First-principles data

According to PET-OMat-S (machine-learned potential), Ca2PdRh (Fm-3m) has a speed of sound (longitudinal, polycrystalline) of 3.897 km/s, a polycrystalline shear wave velocity of 1.848 km/s and an elastic Debye temperature θD of 224.5 K.

At the DFT (PBEsol) level, MgHgS2 (Pmc2_1) shows a speed of sound (longitudinal, polycrystalline) of 3.992 km/s, a polycrystalline shear wave velocity of 1.804 km/s and an elastic Debye temperature θD of 210.4 K.

According to EAM (force field), Ta3Pt (Pm-3n) has a speed of sound (longitudinal, polycrystalline) of 3.808 km/s, a polycrystalline shear wave velocity of 1.739 km/s and an elastic Debye temperature θD of 222.2 K.

At the DFT (PBEsol) level, TaNb5 (Cmmm) shows a speed of sound (longitudinal, polycrystalline) of 4.840 km/s, a polycrystalline shear wave velocity of 1.943 km/s and an elastic Debye temperature θD of 252.2 K.